Computed values

Ge-substituted Pca2₁ Hf0.5Zr0.5O2, 6.25% of cation sites, (001) film at -1% biaxial strain, one quasi-random Hf15Zr15Ge2O64 cell, single domain, axis 1 the long one and 3 along the polarization as counted from fluorite by r2SCAN (remark: not checked against measurements) => piezoelectric constant d33,f of a clamped film (along its normal) -3.47 pm/V